Simulation summary

[harmonic transition-state theory on rev-vdW-DF2] the reaction Mo((CH3)3CN)2(N(CH3)2)2* + O* → Mo((CH3)3CN)2(CH3NCH2)(N(CH3)2)* + OH* on Mo(110) (remark: this method missed its lab check on barriers): log10 of the forward rate constant in s⁻¹ at 200 °C, per site at unit coverages = -1.1, log10 of the forward rate constant in s⁻¹ at 300 °C, per site at unit coverages = 1.3, log10 of the forward rate constant in s⁻¹ at 400 °C, per site at unit coverages = 3.0, 300 °C reverse rate constant per site at unit coverages, log10(k/s⁻¹) = 2.1
[ωB97M-V//PBE0-D3(BJ) in PySCF] the gas-phase reaction GaH(NMe2)2 → GaH(NMe2) + NMe2 (remark: not checked against measurements): enthalpy of bond dissociation at 298 K = 315.6 kJ/mol
[PBEsol ΔSCF on r2SCAN+rVV10 geometries] bare NiSi (010) substrate (Pnma axes, b < a, c), F atom (bonded to C; one of 6 alike) of intact adsorbed hexafluorobutadiene, adsorbate coverage of 0.89 per nm² (remark: not checked against measurements; the thin slab distorts; the surface is metastable, as it has a lower form; at best metastable, as a reacted form is lower): F 1s XPS chemical shift from F in the 1.31 Å F–C bond of gas-phase C4F6 (work function of the adsorbate-free surface added) = -3.84 eV
[GGA-PBEsol] C11b MoSi2(110)/Cl/C11b MoSi2(110) junction with 11.3 Cl atoms/nm², stacking from bottom to top, close-packed rows parallel (remark: the same calculation in r2SCAN missed its lab check; an idealized interface; the parted faces rebuild): W_sep,min = 0.15 J/m²
[TASK] an O vacancy near the interface of amorphous Al2O3 on amorphous In3GaZn2O8, 0.4 Å into the amorphous Al2O3 from interface 1, at a site bonded to 3 Al (remark: one site in one model; not converged with the cell's size; a lower structure may be missing; the same calculation in HSE06 missed its lab check): U_eff (q = +1) = -2.46 eV
[transition-state theory on optB88-vdW//r2SCAN+rVV10] aminated m-HfO2(001) (3.8 μ-NH2 and 3.8 μ-OH per nm²), reaction aniline → NHPh* + H* (by N-H scission), lateral cell area 1.06 nm², under 10 Pa of gas (remark: r2SCAN+rVV10 missed its lab check on sticking probabilities; the product can fall back, so it assumes a further step that takes 1 s; the slab has a lower form; with estimated vibrations): log10(net TOF / s⁻¹) at 150 °C, without competing reactions = -7.9, log10(net TOF / s⁻¹) at 250 °C, without competing reactions = -9.1, log10(net TOF / s⁻¹) at 350 °C, without competing reactions = -9.8, log10(net TOF / s⁻¹) at 450 °C, without competing reactions = -10.3
[HISS] beta-Si3N4, O-for-N substitution, N sublattice position coordinated by 3 Si atoms, mean separation 1.74 Å, total spin magnetization 1 μB (charge state -2), 0 μB (charge state -3), metastable state of the -2 defect (remark: it has rearranged away from the named sites; one charge is never the lowest (negative U); such values missed their lab check): vertical emission energy for radiative capture of an electron by the defect in charge state -2 = 1.42 eV, vertical optical ionization energy, electron to the conduction band, initial charge state -3 = 3.47 eV, photon energy of vertical emission on hole capture at charge -3, if radiative = 3.15 eV, optical ionization energy (vertical) for hole detrapping from charge -2 = 5.21 eV
[optB88-vdW//rev-vdW-DF2] reaction H2O* + O* → 2 OH* on Ru(0001) precovered with 11.8 O per nm², surface cell area 1.02 nm² (remark: not checked against measurements; the layer rearranges into a higher form than its reference, and a lower one may exist): reaction energy for separately adsorbed reactants and products = 0.43 eV
[RPBE//rev-vdW-DF2] CH3C(CH3)NCH* → CH3C(CH2)NCH* + H* on the Si-terminated CoSi2(111) surface: intrinsic activation energy of the surface step, from the adsorbed reactant = 1.21 eV
[DFT-LDA] wurtzite GaN with Zr on 18.8% of the cation sites and compensating vacancies on 6.25% of the cation sites, stress-free, one quasi-random Ga36Zr9N48 cell (remark: the same calculation in HSE06 missed its lab check): calculated bandgap energy (counting any defect levels) = 1.6 eV
[PBEsol ΔSCF on r2SCAN+rVV10 geometries] hydroxylated w-ZnO(0001) with a bridging OH coverage of 5.6 nm⁻², surface Zn atom (bonded to 4 O; 1.4 Å below the surface's top heavy atom; one of 6 alike) (remark: the slab has an unscreened polarization field; the slab's own field lowers the top's lines by roughly 0.2 eV against the substrate's): ΔBE(Zn 2p3/2) vs. the substrate peak = 0.25 eV
[rev-vdW-DF2] CHCHCCHCH on the Si-terminated PtSi(011) surface (axes b < a < c): Bader net charge Q_ads = -2.02 e, change in work function due to adsorption of one adsorbate per 1.58 nm² = -0.42 eV, highest harmonic vibrational frequency of the adsorbate = 3028 cm⁻¹
[binary-encounter-Bethe (BEB) theory on Hartree-Fock orbitals with an ωB97M-V threshold] gaseous Ga(allyl), name: (allyl)gallium (remark: not checked against measurements): rate coefficient for ionization by electron impact (Maxwell–Boltzmann distribution, k_BT_e = 2 eV) = 8.7e-16 m³/s, rate coefficient for ionization by electron impact (Maxwell–Boltzmann distribution, k_BT_e = 3 eV) = 4.8e-15 m³/s, rate coefficient for ionization by electron impact (Maxwell–Boltzmann distribution, k_BT_e = 5 eV) = 2.3e-14 m³/s, rate coefficient for ionization by electron impact (Maxwell–Boltzmann distribution, k_BT_e = 10 eV) = 9.3e-14 m³/s
[LAK on r2SCAN geometries] amorphous InGaZnO4, O atom (bonded to 1 In, 1 Ga and 2 Zn; 3.89 Å from the defect) at an O vacancy (charge +2; the missing O was bonded to 2 Ga and 1 Zn; nearest metals Ga at 2.1 Å, Zn at 2.2 Å, Ga at 2.6 Å, Zn at 3.0 Å and In at 3.2 Å) (remark: such values missed their lab check; a learned potential made the glass): ¹⁷O C_Q = 0.66 MHz
[r2SCAN meta-GGA] Si substituting for Ru at the metastable form of the coincidence interface of RuAl(110) with O-terminated α-quartz SiO2(0001), substituting on the most open Ru site, one solute atom per 1.26 nm², matched at 10:6 surface cells, rotated by 0°, SiO2 strained by 1.1% and -1% (remark: not checked against measurements; an idealized interface, with no sites tried inside the SiO2; the partner has distorted; the clean interface may be only metastable; may not be fully relaxed; the host has moments that may be an artifact; the interface was relaxed in a higher electronic state): segregation energy relative to a substitutional site in bulk RuAl (negative = favorable segregation) = -2.96 eV
[PBEsol + dilute-defect thermodynamics with r2SCAN vibrations] AlAu (P2_1/m), Au vacancy, 2-fold Wyckoff position on a mirror plane (site symmetry m), lowest form of this kind found, cell angle β of 92° (remark: the same calculation in r2SCAN missed its lab check on diffusion in compounds): log10 of the equilibrium defect concentration per lattice site at 400 °C in the stoichiometric crystal = -7.0, base-10 logarithm of the equilibrium number of defects per lattice site at 400 °C in off-stoichiometric material with 0.2 at.% excess aluminum = -4.9, base-10 logarithm of the equilibrium number of defects per lattice site at 400 °C in off-stoichiometric material with 0.2 at.% excess gold = -9.1